DFT results

1. surface-bound CH3CH2C on silicon-terminated Mo3Si(110): rev-vdW-DF2 Bader charge on the adsorbate (net) -1.10 e, work-function difference between the surface with and without the adsorbate, one adsorbate per 1.35 nm² -0.15 eV, top harmonic vibrational frequency of the adsorbed species 3008 1/cm
2. surface dissociation step SiHI2* + * → SiHI* + I* on Co/Si-terminated CoSi(100): RPBE//rev-vdW-DF2 reaction barrier measured from the adsorbed reactant 0.09 eV
3. monoclinic (P21/c) ZrO2 with Sr on 3.12% of the cation sites and compensating vacancies on 1.56% of the O sites, clamped to the polar phase's (001) plane at +1% biaxial strain, in its own lowest orientation, one quasi-random Zr31SrO63 cell: r2SCAN+rVV10 (remark: not checked against measurements) relative energy with respect to the ferroelectric Pca2_1 film -22.5 meV per formula unit
4. copper dialuminide (CuAl2) in I4/mcm, No. 140, random distribution of interstitial nitrogen, 2.9 defects per 100 lattice sites: r2SCAN on PBEsol geometries electronic density of states at the Fermi energy, N(E_F) 0.30 states/(eV atom)